First-principles data

Sr2Pt2Cu (Immm)
functional: DFT-r2SCAN
abs. cross section per particle volume (small sphere in water, 400–700 nm): 19 μm²/μm³
abs. cross section per particle volume (small sphere in water, 700–1350 nm): 8.4 μm²/μm³